First-principles data

crystal & space group & system & theory & formation energy from the elements [eV atom⁻¹] \\
\hline
Zr2PdPtCu2In2 & Pmmm & 2 + 2 superlattice & r2SCAN & -0.6 \\